Simulation summary

SiO2 with the ATS framework at 365 K and 8 bar, binary CF4/N2, feed y_CF4 = 10%, p_des = 0.02 bar | VASP (rev-vdW-DF2) | working capacity (WC): 0.323 mmol/g